First-principles data

According to TPSS, the (11-20) surface plane of w-BN (12.7 Å thin film) (remark: doubtful: it includes the strain energy of another functional's geometry) has a surface energy σ of 2.3 J/m².

According to PET-OMat-S (machine-learned potential), the (100) surface plane of MnSi2Ti (space group Pmn2_1) (3.8 Å thin film) has a surface energy σ of 1.7 J/m².

According to HSE06, ordered AlSeCl0.5Br0.5 (space group Pmm2) (at a (001) biaxial strain of -1.2%, indices referred to the ordered structure's axes) has a computed maximum bandgap in the neighbourhood of the Fermi energy of 1.872 eV and a computed energy gap between occupied and unoccupied states of 1.872 eV.

According to PBE, the (11-20) surface plane of γ-CMo (7.3 Å thin film) has a vacuum work function of 4.2 eV. As measured, CMo (phase not stated) has a work function of 3.8 eV.

At the PBE level, the (110) surface plane of thortveitite-type In2O7Si2 (5.2 Å thin film) shows an IP of 7.3 eV.

According to PET-OMat-S (machine-learned potential), a sheet of CuAlSe2 (space group Amm2) (1 layer) (remark: doubtful: it includes the strain energy of another functional's geometry) has a formation enthalpy of -0.4 eV/atom.

At the r2SCAN level, Ti2AlC MAX phase (space group P63/mmc) shows an average DOS within approximately ±0.4 eV of the Fermi level of 0.372 states/eV per atom.

At the PBEsol level, Zn substituting for Cr in CrF3 (space group R-3c) (25% Zn) shows an a of 4.948 angstrom, a lattice constant c of 13.33 angstrom, an average distance from the dopant site to its 6 nearest neighbors of 2.013 angstrom and a ΔV_atom/V_atom of 2.465 %.